| formula | case | functional | remark | harmonic band position averaged over modes with intensities as weights [cm⁻¹] |
|---|---|---|---|---|
| α-cristobalite SiO2(101) with 4.9 single silanols per nm² | band of the Si-O stretch of OH bonded to Si (mixed with the bend of OH bonded to Si; motion of the slab's own bonds; 5 modes per cell) at the reacting site before the step O-SiMe3* + MoO2Cl2 → O-MoO2Cl* + SiMe3Cl (earlier: SiMe3(NMe2) binds at O-H and loses NMe2 as HNMe2), 1.6 nm² cell | rev-vdW-DF2 | such values missed their lab check in r2SCAN+rVV10 | 895 |